At the HSE06 level, a Ti-for-Ba substitution in tetragonal Cu2BaO2 [I4_1/amd, tetragonal] (25% Ti doping) shows a calculated gap between filled and empty levels of 0.688 eV.

At the HSE06 level, a film, in (110) orientation, of PtLa (about 13 Å thick, with gadolinium in place of the outermost lanthanum) shows a work function of 3.50 eV.

At the r²SCAN level, a Sb-for-W substitution in monoclinic nickel tungstate (25% Sb doping) (remark: not the ground state) shows a net spin moment of the cell of 7 μB and a largest spin moment on one atom of 1.656 μB.

At the r²SCAN level, a Se-for-O substitution (site 5 of 5) in y-yttrium disilicate (site fraction 1/28) (remark: doubtful: the cell isn't fully relaxed) shows a substitution energy of 4.94 eV.

According to PBEsol+U, the (010) surface plane of orthorhombic WMnGa2O8 [Cmmm, orthorhombic] (10.0 Å thin film) has a magnetic moment of 0.25 μB/atom.

According to SCAN, a Tl-for-In substitution (site 2 of 3) in monoclinic Al3Ga2In3P8 [Cm, monoclinic] (site fraction 1/6) (remark: doubtful: it includes the strain energy of another functional's geometry) has a substitution energy of 1.09 eV.

According to MGGAC, the (001) surface plane of cubic RhPSe [P2_13, cubic] (11.6 Å thin film) has an ionization potential of 5.45 eV.

At the r²SCAN+rVV10 level, a neutral missing Se atom (site 6 of 7) in triclinic Re2W2SSe7 [P1, triclinic] (cell size N_atoms = 24) shows a mean outward shift of the defect site's first shell of neighbours of 0.038 Å and a largest shift of a host atom of 0.291 Å.

According to HSE06, rhombohedral Ti3Al4C6 [R-3m, rhombohedral] has a density of states within about 0.4 eV of the Fermi level of 0.107 states/eV per atom.

At the r²SCAN level, the (001) surface plane of monoclinic RuCa2Si2 [C2/m, monoclinic] (8.8 Å thin film) shows a work function of 2.99 eV.

At the HSE06 level, a neutral missing Te atom (site 5 of 5) in tetragonal La4SbTe7 [P-4m2, tetragonal] (cell size N_atoms = 24) shows a density of states within about 0.4 eV of the Fermi level of 0.256 states/eV per atom.

According to HSE06, rhombohedral SnPbPo2 [R-3m, rhombohedral] has a calculated band gap of 0.22 eV.

According to HSE06, a Li-for-Ga substitution in monoclinic GaMg2Ca3 [C2/m, monoclinic] (site fraction 1/6) has a density of states within about 0.4 eV of the Fermi level of 0.587 states/eV per atom.

According to HSE12s, the (10-11) surface plane of rhombohedral Mo5Ta2 [R-3m, rhombohedral] (7.6 Å thin film) has a calculated band gap of 0.00 eV.

According to LDA, the neutral O interstitial in cubic Ag5Sr [F-43m, cubic] (24-site supercell, μ_Ag at the Ag-rich limit) (remark: doubtful: it includes the strain energy of another functional's geometry) has a formation energy of -2.51 eV.

At the PBEsol level, the (010) surface plane of monoclinic AlGa2P3 [Cc, monoclinic] (5.8 Å thin film) shows an electron affinity of 5.08 eV.

According to r²SCAN, a Pd-for-Ru substitution in cubic AlRu2Nb [Fm-3m, cubic] (site fraction 1/16) has a lattice constant a of 6.163 Å, a mean distance from the doped site to its 8 nearest neighbours of 2.691 Å and a change in volume per atom of 0.386 %.

At the HSE06 level, monoclinic SnInI3 [C2/m, monoclinic] shows a calculated smallest direct gap of 2.109 eV.

According to r²SCAN+SOC, a Br-for-Se substitution (4-fold site) in Chevrel-phase Mo6LaSe8 (site fraction 1/16) (remark: doubtful: it includes the strain energy of another functional's geometry) has a substitution energy of 0.15 eV.

At the rVV10 level, a neutral Hf vacancy (next to 3 S and 3 Se) in Hf2TiSSe5 [P3m1] (36-atom cell) (remark: doubtful: the cells may differ in a second way, such as a distortion that only some of them made, so their differences needn't come from the stated change) shows a density of states within about 0.4 eV of the Fermi level of 0.171 states/eV per atom.

According to SG4, orthorhombic W13Nb2Ta [Amm2, orthorhombic] has a calculated band gap of 0.00 eV.

According to r²SCAN, a neutral missing Si atom in a sheet of YSiTe3 (cell size N_atoms = 40) has a work function of 5.91 eV.

According to LDA+U, tetragonal NpOI [P4/nmm, tetragonal] (remark: doubtful) has a density of states within about 0.4 eV of the Fermi level of 0.006 states/eV per atom.

According to MACE-MPA-0 (machine-learned potential), rhombohedral Zn4AgAu3 [R-3m, rhombohedral] has a shear modulus (Hill average) of 16.46 GPa, a Young's modulus (Hill average) of 46.98 GPa, an elastic constant C11 of 152.4 GPa, an elastic constant C12 of 94.84 GPa, an elastic constant C13 of 78.22 GPa and an elastic constant C33 of 162.7 GPa.